Computed values

At the DFT (r2SCAN) level, LaCo2Ge2 (I4/mmm, tetragonal) shows a cell volume per atom of 17.0 Å^3/atom.

According to DFT (r2SCAN), ordered Mg0.5Cd0.5S0.5Se0.5 (R3m, rhombohedral) (-2.25% biaxial strain in the (0001) plane, other dimensions held) has a strain energy of 11.29 meV per atom and an average in-plane stress (tensile positive) of -3.095 GPa.

According to DFT (r2SCAN), GaAlNP (Pmc21, orthorhombic) (at 6 GPa) has a first-shell Al bond distance (max.) of 1.876 Å and a relative change in volume ΔV/V0 of -4.225 %.

At the DFT (PBEsol) level, WTi5C3N3 (P4mm, tetragonal) shows a bulk modulus of 304 GPa.

At the MACE-MPA-0 (machine-learned potential) level, LiSr2AgSb2 (P-6m2, hexagonal) shows a formation enthalpy of -0.85 eV/atom.

According to TASK, YSc2In3S6 (C2/m) has a computed VBM–CBM gap of 1.40 eV.

According to PET-OMat-S (machine-learned potential), MgYAlGe2 (P3m1) has a cell volume per atom of 22.1 Å^3/atom.

At the PET-MAD-S 1.6 (machine-learned potential) level, TiPd2 (I4/mmm, tetragonal) (-3% uniaxial strain along [001]) shows a wavenumber of the lowest-lying optical phonon at the Brillouin zone centre (negative if imaginary) of 144.3 cm⁻¹.